Computed values

Formula, Space group, Method, Remark, Energy of mixing from CaS and CaO in the Fm-3m structure [meV/atom]
Ca2SO, P4/mmm, DFT (LDA), doubtful: it includes the strain energy of another functional's geometry, 297.9